Simulation summary

hexagonal PdPtBiSn (P$\bar{6}$m2) (superlattice with 2/2 periodicity) was studied in PET-OMAD-S (machine-learned potential), where its E$_{form}$ equals -0.41 eV per atom.
orthorhombic TaRuRhCo (Pmmm) was studied in SevenNet-0 (machine-learned potential), where its E$_{form}$ equals -0.31 eV per atom.
hexagonal LuAuGe (P6$_3$mc) was studied in optB88-vdW, where its E$_{form}$ equals -0.73 eV per atom.
Within r2SCAN meta-GGA, monoclinic SnGeSi$_2$O$_8$ (Pm) (superlattice with 2/2 periodicity) (remark: doubtful: it includes the strain energy of another functional's geometry) is found to have an E$_{form}$ of -2.28 eV per atom.
Within DFT-LDA, a sheet of MoTe2 is found to have an E$_{form}$ of -0.26 eV per atom.
Within DFT (PBEsol), VCrMo2N4 (P-3m1) (2 + 2 superlattice) (remark: doubtful) is found to have an E$_{form}$ of -1.05 eV per atom.
rhombohedral TaHfVC$_2$ (R3m) was studied in AM05 (remark: doubtful: it includes the strain energy of another functional's geometry), where its E$_{form}$ equals -0.61 eV per atom.
Within DFT (PBEsol), orthorhombic Cs$_2$IBr (Pmma) (superlattice with 2/2 periodicity) is found to have an E$_{form}$ of -1.81 eV per atom.
Within DFT (PBE), ZrNbC2 (P4/mmm) is found to have an E$_{form}$ of -0.76 eV per atom.
When MoO3 (orthorhombic, Pnma) is measured, the formation enthalpy is -745 kJ/mol, or -1.93 eV/atom (298 K). Within DFT (PBE), tetragonal MoO$_3$ (P4/nmm) (remark: doubtful: it includes the strain energy of another functional's geometry) is found to have an E$_{form}$ of -1.92 eV per atom.
trigonal CuAlO$_2$ (P3m1) was studied in MACE-MPA-0 (machine-learned potential), where its E$_{form}$ equals -1.79 eV per atom.
GeSnO4 (P21/m) was studied in RPBE, where its E$_{form}$ equals -1.24 eV per atom.
Within r2SCAN+SOC, rhombohedral HgZnTeSe (R3m) (remark: doubtful: it includes the strain energy of another functional's geometry) is found to have an E$_{form}$ of -0.41 eV per atom.
Within PET-MAD-S 1.6 (machine-learned potential), orthorhombic Ga$_3$AlSb$_4$ (Amm2) is found to have an E$_{form}$ of -0.24 eV per atom.
hexagonal Co$_3$SiGe (P$\bar{6}$m2) (superlattice with 3/3 periodicity) was studied in DFT (PBEsol), where its E$_{form}$ equals -0.27 eV per atom.
Within rev-vdW-DF2, PdBrCl (R3m) (1 + 1 superlattice) is found to have an E$_{form}$ of -0.37 eV per atom.